Compound	Space group	System	Theory	Remark	Top optical phonon [cm-1]
trigonal In6As5N	P31m	-1% isotropic strain within the (10-10) plane	r2SCAN	without LO-TO splitting	493